Calculated properties

crystal	symmetry	case	theory	remark	result	experimental value
ZrIrCoAl	F-43m	+2.4% equibiaxial strain in (001), other strain components zero	PBEsol	-	calculated energy gap 0.00 eV	-
Au3Ag2	C2/m	under biaxial strain of -2.4% in the (001) plane	SevenNet-l3i5 (machine-learned potential)	-	V/N 17.9 A^3/atom	-
TaNi5	F-43m	ε_[111] = +2.4%, uniaxial	PBEsol	without LO-TO splitting	highest-frequency Γ mode without LO–TO splitting 461 1/cm	-
Mg4RhCu	I422	-	MS-B86bl	doubtful: it includes the strain energy of another functional's geometry	ΔH_f -0.28 eV/atom	-
Sr2CuO2Cl	R-3m	-	r2SCAN	-	ρ 3.964 g cm⁻³; ⟨d_NN⟩ 2.230 angstrom; lattice constant a 4.018 angstrom; length of lattice vector c 27.53 angstrom; average Cl-site bond length (6 nearest neighbors) 3.146 angstrom	-
In3Al2P3As2	Imm2	under biaxial strain of +2% in the (001) plane	PBEsol	-	lowest q = 0 optical phonon frequency ν_opt (minus sign if imaginary) 46.94 1/cm	-
YHBrI	R3m	-	r²SCAN+D3(BJ)	without LO-TO splitting	highest-frequency Γ mode without LO–TO splitting 1013 1/cm	-
CuHg2GaTe3S	Cm	-	optPBE-vdW	-	mixing energy relative to CuHg2GaTe4 and CuHg2GaS4 in the I-42m structure 15.54 meV/atom	-
Ta4P4Te3Se	C2	-	LDA	-	N(E) within ~0.4 eV of E_F 0.447 states/eV per atom	-
CaHg	Cmcm	constrained to the CaZn lattice	HSE06	-	calculated energy gap 0.00 eV	unstrained CaHg (B2 (CsCl type), Pm-3m): band gap = 0 eV (a metal, no gap)
Be3CdSe2Te2	C2	-	PBEsol	-	static dielectric constant 9.6	-
Zn4SSe3	P3m1	-1.5% equibiaxial strain in (0001), other strain components zero	r2SCAN	-	E_strained − E_unstrained 5.138 meV/atom; mean in-plane normal stress in the tension-positive convention -2.586 GPa	-
PtPd3	P-6m2	-	rSCAN	-	N(E) within ~0.2 eV of E_F 2.068 states/eV per atom; mean magnitude of the group velocity on the Fermi surface 2.604 10⁵ m/s	-
zirconium ditelluride	R-3m	-	LDA	-	V/N 29.2 A^3/atom	-
KLiZnTe2	I-4m2	-	mTASK	-	calculated energy gap 3.19 eV	-
ZnAlAsO	Pca21	-	optPBE-vdW	-	ΔH_f -1.11 eV/atom	-